Simulation summary

According to detailed balance with unit sticking on rev-vdW-DF2, surface-bound SiF4 on (10-11)-oriented hexagonal MoSi2 with silicon termination (remark: this method missed its lab check on binding energies) has a log10 k_des(200 °C) in s⁻¹ of 13.0, a log10 k_des(300 °C) in s⁻¹ of 13.2 and a log10 k_des(400 °C) in s⁻¹ of 13.3.

At the PW6B95-D3(BJ)//ωB97X-D3(BJ) level, the prereaction complex for the insertion HfCl4(g) + SiF2(g) → Hf(SiClF2)Cl3(g) (spin multiplicity 1) (remark: not checked against measurements) shows a relative enthalpy at 298 K (vs. separated reactants) of -39.1 kJ mol⁻¹.

At the PBEsol on HSE06 geometries level, O_i–O_C in 4H-SiC (4H polytype, charge +1, spin 1/2, on the hexagonal site of C, about Cs symmetry, nucleus: O with 3 Si at 1.75 to 1.80 Å, part of the defect, 2.75 Å from the atom with the most spin) (remark: this charge is never the stable one) shows a ¹⁷O hyperfine coupling (A_xx + A_yy + A_zz)/3 of -118 MHz, a ¹⁷O dipolar hyperfine coupling T (A∥ = a_iso + 2T) of -5.79 MHz, an oxygen-17 quadrupole coupling constant (QCC) of 6.37 MHz and a net unpaired spin inside the atomic Voronoi polyhedron of 0.080 electrons.

According to DFT-PBEsol, Cl at the Σ7 (321)[-111] symmetric tilt grain boundary in fcc Rh (1.23 solute atoms per nm²) (remark: the same calculation in r2SCAN missed its lab check) has an energy change on moving the solute from its most stable bulk Rh site to the most stable segregation site (negative if bound) of -1.63 eV.

At the r2SCAN+rVV10 + transition-state theory with a kT/h prefactor level, near-interface oxygen vacancy in a-HfO2/a-InGaZnO4 (0.1 Å into the amorphous InGaZnO4 from interface 2, total charge 0, reaction: the O vacancy + H2 → 2 H on its cations) (remark: one path at one site in one model; not checked against measurements) shows a log10 of the backward rate constant in s⁻¹, including ZPE correction, at 125 °C of 8.4 and a log10 of the backward rate constant in s⁻¹, including ZPE correction, at 400 °C of 10.5.

At the HSE06 on r2SCAN geometries level, an O atom (bonded to 4 In; to 3 In without the defect; 3.77 Å from the defect) at an O vacancy (charge +2; the missing O was bonded to 3 In; nearest metals In at 2.1 Å, In at 2.4 Å, In at 2.5 Å, Ga at 3.1 Å and Zn at 3.5 Å) in amorphous phase of In-Ga-Zn-O with 5:1:3 cation stoichiometry (remark: such values missed their lab check; a learned potential made the glass) shows a ¹⁷O quadrupolar coupling constant C_Q of -2.19 MHz.

According to r2SCAN with HSE06 band edges, the Zn_i defect in hawleyite (CdS) (atoms exchanged with reservoirs of the pure elements) (remark: a lower state may be missing; not checked against measurements) has a defect formation enthalpy with the Fermi energy at midgap of 0.00 eV and a stable charge state q at midgap E_F of 2 e.

At the r2SCAN+rVV10 level, a freestanding anatase (I41/amd) TiO2 (001) slab with 6 cation layers (clean film held at -2% biaxial lattice strain) (remark: not checked against measurements) shows an average bond length d_avg of surface O coordinated to 2 metal atoms of 1.94 angstrom, an average Bader charge of 2-fold coordinated surface O of -1.11 e, an average bond length d_avg of surface O coordinated to 3 metal atoms of 1.93 angstrom and an average Bader charge of 3-fold coordinated surface O of -1.19 e.